[PBEsol] Sc3GaInN5 (Imm2, No. 44) (remark: without LO-TO splitting): highest phonon wavenumber at q = 0 (without LO–TO splitting) = 638 cm^-1
[GFN1-xTB (tight binding)] Ge7Si (Cm), +6.75% shear strain between [100] and [010] (remark: without LO-TO splitting): highest phonon wavenumber at q = 0 (without LO–TO splitting) = 316 cm^-1
[LDA] Sn2CSi5 (Cmm2, No. 35) (remark: without LO-TO splitting): highest phonon wavenumber at q = 0 (without LO–TO splitting) = 580 cm^-1
[B3LYP+SOC] Ag2CdSiSe4 (I-42m, No. 121), under uniaxial strain of +1% in the [001] direction, other dimensions fixed (remark: without LO-TO splitting): highest phonon wavenumber at q = 0 (without LO–TO splitting) = 390 cm^-1
[MACE-MPA-0 (machine-learned potential)] Hf3TiC2N2 (Pmm2, No. 25) (remark: without LO-TO splitting): highest phonon wavenumber at q = 0 (without LO–TO splitting) = 616 cm^-1
[r2SCAN] GaBAs2 (P-4m2, No. 115) (remark: without LO-TO splitting): highest phonon wavenumber at q = 0 (without LO–TO splitting) = 615 cm^-1
[PBEsol] Na2AgBi (Cmcm, No. 63) (remark: without LO-TO splitting): highest phonon wavenumber at q = 0 (without LO–TO splitting) = 184 cm^-1
[MACE-MPA-0+D3(BJ) (machine-learned potential)] Cd4SnTe5 (R3m), on the lattice of Cd4ZnTe5 (remark: without LO-TO splitting): highest phonon wavenumber at q = 0 (without LO–TO splitting) = 175 cm^-1